compound & symmetry & system & method & result \\
\hline
Hf$_{5}$Zn intermetallic & P-62m & - & DFT-PBEsol & basal-plane resistivity scaling figure of merit (ρ$_{0λ}$) 48.71 10⁻¹⁶ Ω m²; c-axis resistivity–mean free path product 30.54 10⁻¹⁶ Ω m²; VRH Poisson's ratio 0.284; longitudinal acoustic velocity (polycrystalline average) 3.758 km/s; transverse wave speed c$_{T}$ in a polycrystalline solid 2.065 km/s; Debye temperature from elastic wave velocities 251.3 K \\
BaPtAuIn & R3m & - & DFT-r2SCAN & basal-plane resistivity scaling figure of merit (ρ$_{0λ}$) 12.34 10⁻¹⁶ Ω m²; c-axis resistivity–mean free path product 42.68 10⁻¹⁶ Ω m² \\
PdAuCuSn2 & P3m1 & - & DFT-PBEsol & basal-plane resistivity scaling figure of merit (ρ$_{0λ}$) 11.36 10⁻¹⁶ Ω m²; c-axis resistivity–mean free path product 18.96 10⁻¹⁶ Ω m²; VRH Poisson's ratio 0.429; longitudinal acoustic velocity (polycrystalline average) 3.540 km/s; transverse wave speed c$_{T}$ in a polycrystalline solid 1.246 km/s; Debye temperature from elastic wave velocities 159.5 K \\
MoRh & P4/mmm & - & r2SCAN+rVV10 & basal-plane resistivity scaling figure of merit (ρ$_{0λ}$) 6.968 10⁻¹⁶ Ω m²; c-axis resistivity–mean free path product 7.846 10⁻¹⁶ Ω m² \\
Co2GaGe2 & P-3m1 & - & DFT-PBEsol & basal-plane resistivity scaling figure of merit (ρ$_{0λ}$) 13.78 10⁻¹⁶ Ω m²; c-axis resistivity–mean free path product 27.26 10⁻¹⁶ Ω m²; VRH Poisson's ratio 0.315; longitudinal acoustic velocity (polycrystalline average) 5.428 km/s; transverse wave speed c$_{T}$ in a polycrystalline solid 2.821 km/s; Debye temperature from elastic wave velocities 396.2 K \\
AgCd intermetallic & P4/mmm & - & r2SCAN+D3(BJ)-ATM & basal-plane resistivity scaling figure of merit (ρ$_{0λ}$) 8.814 10⁻¹⁶ Ω m²; c-axis resistivity–mean free path product 8.938 10⁻¹⁶ Ω m² \\
ScMgAu2 & P4/mmm & - & DFT-PBEsol & basal-plane resistivity scaling figure of merit (ρ$_{0λ}$) 10.56 10⁻¹⁶ Ω m²; c-axis resistivity–mean free path product 8.063 10⁻¹⁶ Ω m²; VRH Poisson's ratio 0.339; longitudinal acoustic velocity (polycrystalline average) 3.683 km/s; transverse wave speed c$_{T}$ in a polycrystalline solid 1.815 km/s; Debye temperature from elastic wave velocities 230.7 K \\
La3Ge & I4/mmm & - & DFT-PBEsol & basal-plane resistivity scaling figure of merit (ρ$_{0λ}$) 9.258 10⁻¹⁶ Ω m²; c-axis resistivity–mean free path product 11.35 10⁻¹⁶ Ω m²; VRH Poisson's ratio 0.362 \\
body-centered cubic sodium & - & under biaxial strain of -1.5% in the (111) plane & r2SCAN+D3(BJ)-ATM & basal-plane resistivity scaling figure of merit (ρ$_{0λ}$) 13.78 10⁻¹⁶ Ω m²; c-axis resistivity–mean free path product 13.81 10⁻¹⁶ Ω m²; average in-plane stress (tensile positive) -0.249 GPa \\
ScTaTi$_{2}$P$_{2}$ (scandium tantalum titanium phosphide) & I4mm & - & DFT-PBEsol & basal-plane resistivity scaling figure of merit (ρ$_{0λ}$) 13.47 10⁻¹⁶ Ω m²; c-axis resistivity–mean free path product 134.2 10⁻¹⁶ Ω m²; VRH Poisson's ratio 0.263; longitudinal acoustic velocity (polycrystalline average) 6.423 km/s; transverse wave speed c$_{T}$ in a polycrystalline solid 3.640 km/s; Debye temperature from elastic wave velocities 487.2 K \\
PtCu intermetallic & P4/mmm & - & DFT-PBEsol & basal-plane resistivity scaling figure of merit (ρ$_{0λ}$) 5.929 10⁻¹⁶ Ω m²; c-axis resistivity–mean free path product 8.437 10⁻¹⁶ Ω m² \\
zirconium disilicide & P6/mmm & - & DFT-PBEsol & basal-plane resistivity scaling figure of merit (ρ$_{0λ}$) 8.031 10⁻¹⁶ Ω m²; c-axis resistivity–mean free path product 7.710 10⁻¹⁶ Ω m²; total energy with respect to the Cmcm structure 367.3 meV/atom \\
YTiMoIr$_{2}$ intermetallic & I-4m2 & - & DFT-PBEsol & basal-plane resistivity scaling figure of merit (ρ$_{0λ}$) 11.52 10⁻¹⁶ Ω m²; c-axis resistivity–mean free path product 21.79 10⁻¹⁶ Ω m²; VRH Poisson's ratio 0.360; longitudinal acoustic velocity (polycrystalline average) 4.854 km/s; transverse wave speed c$_{T}$ in a polycrystalline solid 2.273 km/s; Debye temperature from elastic wave velocities 286.2 K \\
LaHf$_{3}$ intermetallic & P-6m2 & - & DFT-PBEsol & basal-plane resistivity scaling figure of merit (ρ$_{0λ}$) 13.13 10⁻¹⁶ Ω m²; c-axis resistivity–mean free path product 21.12 10⁻¹⁶ Ω m² \\
CaCuGe & P-6m2 & on the lattice of SrCuGe & DFT-PBEsol & basal-plane resistivity scaling figure of merit (ρ$_{0λ}$) 11.52 10⁻¹⁶ Ω m² \\
ZrVW$_{2}$ intermetallic & P4/mmm & - & optPBE-vdW & basal-plane resistivity scaling figure of merit (ρ$_{0λ}$) 4.978 10⁻¹⁶ Ω m²; c-axis resistivity–mean free path product 9.142 10⁻¹⁶ Ω m² \\